Calculated properties

At the transition-state theory on RPBE//r2SCAN+rVV10 level, the reaction NH3(g) + H* → NH2* + H2(g) (exchange with a surface group; the molecule's H atom bonds to the surface group's H atom, and the rest of the molecule stays on the surface) at a surface Ga atom on otherwise bare GaN(10-10) (periodic surface cell, 1.32 nm²) (remark: not checked against measurements) shows a lg(r/s⁻¹) per free surface site, gas → TS, 1 Torr, 700 °C of 0.3, a lg(r/s⁻¹) per free surface site, gas → TS, 1 Torr, 900 °C of 0.9, a lg(r/s⁻¹) per free surface site, gas → TS, 1 Torr, 1100 °C of 1.4, a log k (base 10, s⁻¹) referenced to the adsorbed state, T = 700 °C of 6.1, a log k (base 10, s⁻¹) referenced to the adsorbed state, T = 900 °C of 7.5 and a log k (base 10, s⁻¹) referenced to the adsorbed state, T = 1100 °C of 8.6. According to transition-state theory on rev-vdW-DF2//r2SCAN+rVV10, the reaction SiCl4 → SiCl3* + Cl* (dissociative adsorption) on bare Si(100), with buckled dimers (p(2×2)) (slab area 1.18 nm² per cell) (remark: r2SCAN+rVV10 missed its lab check on barriers) has a log_10 r for barrier crossing from the gas phase (r in s⁻¹ per unoccupied site, p = 1 Torr, T = 300 °C) of 4.3, a log_10 r for barrier crossing from the gas phase (r in s⁻¹ per unoccupied site, p = 1 Torr, T = 400 °C) of 3.9, a decadic logarithm of the unimolecular rate constant (s⁻¹) for reaction of the adsorbed complex at 100 °C of 10.8, a decadic logarithm of the unimolecular rate constant (s⁻¹) for reaction of the adsorbed complex at 200 °C of 11.1, a decadic logarithm of the unimolecular rate constant (s⁻¹) for reaction of the adsorbed complex at 300 °C of 11.3 and a decadic logarithm of the unimolecular rate constant (s⁻¹) for reaction of the adsorbed complex at 400 °C of 11.5. According to transition-state theory on r2SCAN+rVV10, the reaction CH3Cl(g) → CH3* + Cl* (dissociative adsorption) at two neighbouring top atoms (bare C and bare C) on 4H-polytype SiC(000-1) otherwise covered by H (periodic surface cell, 0.98 nm²) (remark: this method missed its lab check on barriers; a higher saddle may lie on the way; a spin crossing wasn't calculated) has a lg(r/s⁻¹) per free surface site, gas → TS, 1 Torr, 1100 °C of 0.0, a lg(r/s⁻¹) per free surface site, gas → TS, 1 Torr, 1350 °C of 0.6 and a lg(r/s⁻¹) per free surface site, gas → TS, 1 Torr, 1600 °C of 1.0. At the transition-state theory on r2SCAN+rVV10 level, the reaction O-TaCl4* + Si2H6 → O-TaHCl3* + SiH2(SiH3)Cl (ligand swap with a co-reactant; following O-H* + TaCl5 → O-TaCl4* + HCl; the grafted Ta is bonded to one O and one OH of the surface) on α-cristobalite SiO2(101) with single silanols (one OH per surface Si) at 4.9 per nm² (periodic surface cell, 1.63 nm²) (remark: not checked against measurements) shows a lg(r/s⁻¹) per free surface site, gas → TS, 1 Torr, 100 °C of -7.5, a lg(r/s⁻¹) per free surface site, gas → TS, 1 Torr, 200 °C of -5.5, a lg(r/s⁻¹) per free surface site, gas → TS, 1 Torr, 300 °C of -4.2, a lg(r/s⁻¹) per free surface site, gas → TS, 1 Torr, 400 °C of -3.3, a log k (base 10, s⁻¹) referenced to the adsorbed state, T = 100 °C of -2.7 and a log k (base 10, s⁻¹) referenced to the adsorbed state, T = 200 °C of 0.4. According to transition-state theory on r2SCAN+rVV10, the ligand transfer F* + GeCl4 → Cl* + GeFCl3, which hands Cl to a top In atom (originally bonded to 6 F) on (01-12) facet of InF3 (1.17 nm^2 surface supercell) (remark: this method missed its lab check on barriers) has a log10 of the pseudo-first-order rate constant in s⁻¹ per free site, from the gas at 1 Torr and 150 °C of 3.2, a log10 of the pseudo-first-order rate constant in s⁻¹ per free site, from the gas at 1 Torr and 250 °C of 2.8, a log10 of the pseudo-first-order rate constant in s⁻¹ per free site, from the gas at 1 Torr and 350 °C of 2.5, a common logarithm of the elementary-step rate constant in s⁻¹ at 150 °C, referenced to the adsorbed state of 9.0, a common logarithm of the elementary-step rate constant in s⁻¹ at 250 °C, referenced to the adsorbed state of 9.7 and a common logarithm of the elementary-step rate constant in s⁻¹ at 350 °C, referenced to the adsorbed state of 10.2. According to transition-state theory on r2SCAN+rVV10, the etch step (*Ge)2(*GeH)Si(OH) + H2O(g) → (*Ge)(*GeH)Si(OH)2 + *GeH (H2O breaking the Si-Ge back bond) on Si0.5Ge0.5(100)-(2×1), with one H on each dimer atom (at the Si that starts bonded to O at 1.66, Ge at 2.39, Ge at 2.39 and Ge at 2.46 Å, whose 2.39 Å bond breaks, 1.22 nm² cell) (remark: this method missed its lab check on barriers; one random arrangement of the alloy) has a common logarithm of the rate in s⁻¹ per empty site for crossing the barrier from the gas at 1 Torr and 25 °C of -12.9, a common logarithm of the rate in s⁻¹ per empty site for crossing the barrier from the gas at 1 Torr and 250 °C of -6.4, a common logarithm of the rate in s⁻¹ per empty site for crossing the barrier from the gas at 1 Torr and 600 °C of -2.9, a decadic logarithm of the barrier-crossing rate constant in s⁻¹ from the adsorbed state at 25 °C of -11.2, a decadic logarithm of the barrier-crossing rate constant in s⁻¹ from the adsorbed state at 250 °C of -1.4 and a decadic logarithm of the barrier-crossing rate constant in s⁻¹ from the adsorbed state at 600 °C of 3.8. At the transition-state theory on HSE06-D3(BJ)//r2SCAN+rVV10 with a CCSD(T) cluster correction level, the reaction H(g) + Cl* → HCl(g) (abstraction by a radical) at a surface Ge atom on Ge(111) surface with Cl termination (periodic surface cell, 1.25 nm²) (remark: r2SCAN+rVV10 missed its lab check on barriers) shows a lg(r/s⁻¹) per free surface site, gas → TS, 1 Torr, 300 °C of 4.4, a lg(r/s⁻¹) per free surface site, gas → TS, 1 Torr, 400 °C of 4.7 and a lg(r/s⁻¹) per free surface site, gas → TS, 1 Torr, 500 °C of 4.9. At the transition-state theory on HSE06-D3(BJ)//r2SCAN+rVV10 level, the reaction O-H* + GaMe3 → O-GaMe2* + CH4 (first ligand exchange) on hydroxylated rutile-phase SnO2(110) bearing 4.7 terminal and 4.7 bridging OH groups per nm² (periodic surface cell, 1.29 nm²) (remark: r2SCAN+rVV10 missed its lab check on barriers; a higher saddle may lie on the way; sensitive to the slab's thickness) shows a lg(r/s⁻¹) per free surface site, gas → TS, 1 Torr, 200 °C of 4.1, a lg(r/s⁻¹) per free surface site, gas → TS, 1 Torr, 300 °C of 3.4, a lg(r/s⁻¹) per free surface site, gas → TS, 1 Torr, 400 °C of 2.9, a log k (base 10, s⁻¹) referenced to the adsorbed state, T = 100 °C of 7.1, a log k (base 10, s⁻¹) referenced to the adsorbed state, T = 200 °C of 8.2 and a log k (base 10, s⁻¹) referenced to the adsorbed state, T = 300 °C of 9.0. At the transition-state theory on r2SCAN+rVV10 level, the etch step (*N)3SiF + H2O(g) → (*N)2SiF(OH) + *NH (H2O breaking the Si-N back bond) on amorphous Si3N4 with 4.3 NH2 and 4.3 NH per nm² (at the Si that starts bonded to F at 1.61, N at 1.74, N at 1.74 and N at 1.75 Å, whose 1.74 Å bond breaks, 1.16 nm² cell) (remark: this method missed its lab check on barriers; a lower path may exist; its edge-sharing tetrahedra may be unusually reactive; one patch of a glass that a learned potential made; one site of one small amorphous model; the surface is metastable, as it has a lower form) shows a common logarithm of the rate in s⁻¹ per empty site for crossing the barrier from the gas at 1 Torr and 25 °C of -23.3, a common logarithm of the rate in s⁻¹ per empty site for crossing the barrier from the gas at 1 Torr and 250 °C of -12.5, a common logarithm of the rate in s⁻¹ per empty site for crossing the barrier from the gas at 1 Torr and 600 °C of -6.6, a decadic logarithm of the barrier-crossing rate constant in s⁻¹ from the adsorbed state at 25 °C of -23.0, a decadic logarithm of the barrier-crossing rate constant in s⁻¹ from the adsorbed state at 250 °C of -8.1 and a decadic logarithm of the barrier-crossing rate constant in s⁻¹ from the adsorbed state at 600 °C of -0.2. At the transition-state theory on r2SCAN+rVV10 level, the reaction Si2H6(g) → SiH3* + SiH3* (dissociative adsorption) at the two atoms of one dimer (bare Si and bare Si) on otherwise H-covered Si(001)-2×1, with one P atom in the nearest like top site that isn't bonded to the site (no H on P, 2.36 nm² cell) (remark: this method missed its lab check on barriers) shows a lg(r/s⁻¹) per free surface site, gas → TS, 1 Torr, 400 °C of 1.5, a lg(r/s⁻¹) per free surface site, gas → TS, 1 Torr, 600 °C of 1.7, a lg(r/s⁻¹) per free surface site, gas → TS, 1 Torr, 800 °C of 1.9, a lg(r/s⁻¹) per free surface site, gas → TS, 1 Torr, 1000 °C of 2.0, a log k (base 10, s⁻¹) referenced to the adsorbed state, T = 400 °C of 9.2 and a log k (base 10, s⁻¹) referenced to the adsorbed state, T = 600 °C of 10.0. According to transition-state theory on r2SCAN+rVV10, the reaction SiHCl3(g) → SiHCl2* + Cl* (dissociative adsorption) at the two atoms of one dimer (bare Si and bare Si) on Si(001) 2×1 surface, H-terminated away from the reaction site, with one Sb atom in the nearest top-layer site of the same kind not bonded to the reaction site (Sb left uncapped by H, simulation cell 2.36 nm² in area) (remark: this method missed its lab check on barriers) has a lg(r/s⁻¹) per free surface site, gas → TS, 1 Torr, 400 °C of 2.1, a lg(r/s⁻¹) per free surface site, gas → TS, 1 Torr, 600 °C of 2.0, a lg(r/s⁻¹) per free surface site, gas → TS, 1 Torr, 800 °C of 1.9, a lg(r/s⁻¹) per free surface site, gas → TS, 1 Torr, 1000 °C of 1.9, a log k (base 10, s⁻¹) referenced to the adsorbed state, T = 400 °C of 10.5 and a log k (base 10, s⁻¹) referenced to the adsorbed state, T = 600 °C of 10.8. At the transition-state theory on RPBE//r2SCAN+rVV10 level, the etch step *Al + *OH + HF(g) → *Al-F + H2O(g) (HF turning OH into H2O) on AlN(10-10), with one OH on each top Al and one H on each top N (0.93 nm² cell) (remark: not checked against measurements; the surface is metastable, as it has a lower form) shows a common logarithm of the rate in s⁻¹ per empty site for crossing the barrier from the gas at 1 Torr and 600 °C of 1.2, a decadic logarithm of the barrier-crossing rate constant in s⁻¹ from the adsorbed state at 25 °C of 4.3, a decadic logarithm of the barrier-crossing rate constant in s⁻¹ from the adsorbed state at 250 °C of 7.7 and a decadic logarithm of the barrier-crossing rate constant in s⁻¹ from the adsorbed state at 600 °C of 9.5. According to transition-state theory on RPBE//r2SCAN+rVV10, the reaction (O)2AlMe* + H2O → (O)2Al(OH)* + CH4 (co-reactant's ligand exchange; following O-H* + AlMe3 → O-AlMe2* + CH4 and then O-H* + O-AlMe2* → (O)2AlMe* + CH4; the grafted Al is bonded to one Al, two O and one OH of the surface) on hydroxyl-terminated α-Al2O3(0001), 15.3 bridging OH per nm² (periodic surface cell, 1.37 nm²) (remark: r2SCAN+rVV10 missed its lab check on barriers; a higher saddle may lie on the way) has a lg(r/s⁻¹) per free surface site, gas → TS, 1 Torr, 100 °C of -14.6, a lg(r/s⁻¹) per free surface site, gas → TS, 1 Torr, 200 °C of -11.2, a lg(r/s⁻¹) per free surface site, gas → TS, 1 Torr, 300 °C of -8.9, a lg(r/s⁻¹) per free surface site, gas → TS, 1 Torr, 400 °C of -7.3, a log k (base 10, s⁻¹) referenced to the adsorbed state, T = 100 °C of -7.5 and a log k (base 10, s⁻¹) referenced to the adsorbed state, T = 200 °C of -3.4. According to transition-state theory on RPBE//r2SCAN+rVV10, the reaction O-H* + MoO2Cl2 → O-MoO2Cl* + HCl (first ligand exchange) on TiN(111), with a full layer of O in the places of the next N, and H on one O in three (periodic surface cell, 0.93 nm²) (remark: r2SCAN+rVV10 missed its lab check on barriers; the path was followed in a higher electronic state) has a lg(r/s⁻¹) per free surface site, gas → TS, 1 Torr, 200 °C of -8.7, a lg(r/s⁻¹) per free surface site, gas → TS, 1 Torr, 300 °C of -7.0 and a lg(r/s⁻¹) per free surface site, gas → TS, 1 Torr, 400 °C of -5.9. At the transition-state theory on RPBE//r2SCAN+rVV10 level, the etch step CCl4(g) → CCl3 (near the surface, with no covalent bond to it) + Cl (on 1 Hf), where the CCl3 is held as a cation (CCl4 breaking its C-Cl bond) on bare (-111) surface of monoclinic HfO2 (1.31 nm^2 surface supercell) (remark: not checked against measurements; the saddle may be that of another motion) shows a log10 of the pseudo-first-order rate constant in s⁻¹ per free site, from the gas at 1 Torr and 25 °C of -21.6, a log10 of the pseudo-first-order rate constant in s⁻¹ per free site, from the gas at 1 Torr and 250 °C of -11.6 and a log10 of the pseudo-first-order rate constant in s⁻¹ per free site, from the gas at 1 Torr and 600 °C of -6.1.